DFT results

- Sn4S5Se3 [Cm], -2.4% biaxial strain in the (001) plane: PBEsol (remark: doubtful: the gap is so narrow that the bands may be inverted) directionally averaged hole effective mass (harmonic mean) 0.626 m_0
- HfZrO4 [P-4m2], +3% uniaxial strain along [110], other dimensions held: vdW-DF2 (remark: doubtful) directionally averaged hole effective mass (harmonic mean) 1.549 m_0
- ordered GaSe0.5S0.5 [R3m]: LDA (VWN) directionally averaged hole effective mass (harmonic mean) 0.265 m_0
- Al3PAs2 [P3m1], +1.5% biaxial strain parallel to (11-20): PBEsol directionally averaged hole effective mass (harmonic mean) 0.269 m_0
- ScAl3O6 [P-3m1]: LDA directionally averaged hole effective mass (harmonic mean) 0.800 m_0
- MgZnSi2O6 [Cm]: rSCAN (remark: doubtful) directionally averaged hole effective mass (harmonic mean) 1.993 m_0
- Ga3PAs2 [Cm], +2.4% [001] uniaxial strain, lateral dimensions fixed: PBE directionally averaged hole effective mass (harmonic mean) 0.081 m_0, elastic strain energy 4.389 meV per atom, tension-positive uniaxial stress 2.695 GPa
- BiSbSTe2 [R3m], +2% biaxial strain in the (0001) plane, other dimensions held: LDA (remark: doubtful: the gap is so narrow that the bands may be inverted) directionally averaged hole effective mass (harmonic mean) 0.079 m_0
- AgGaSeTe [Cc], +2.4% biaxial strain in the (001) plane: PBE (remark: doubtful: the gap is so narrow that the bands may be inverted) directionally averaged hole effective mass (harmonic mean) 0.090 m_0
- LaNaOS [P4/nmm]: PBE (remark: doubtful) directionally averaged hole effective mass (harmonic mean) 0.748 m_0
- monoclinic hafnia [P2_1/c], uniaxial strain ε = +1.5% along [010]: PBE directionally averaged hole effective mass (harmonic mean) 2.551 m_0, elastic strain energy 2.107 meV per atom, tension-positive uniaxial stress 4.039 GPa
- ordered Tl3Si0.5Ge0.5F7 [Cmmm]: PBEsol (remark: doubtful) directionally averaged hole effective mass (harmonic mean) 1.173 m_0
- Sc2Ge2Te5 [P-3m1]: rev-vdW-DF2 directionally averaged hole effective mass (harmonic mean) 0.682 m_0
- SnSi4C5 [I-4m2], +5.4% shear strain between [100] and [001]: r²SCAN (remark: doubtful) directionally averaged hole effective mass (harmonic mean) 0.671 m_0
- ordered W0.75Mo0.25SSe [P3m1], biaxially strained by -3% in the (0001) plane, cell otherwise fixed: PBEsol directionally averaged hole effective mass (harmonic mean) 0.926 m_0
- MgSnO2 [P4mm], at 2 GPa: PBEsol+D3 directionally averaged hole effective mass (harmonic mean) 0.602 m_0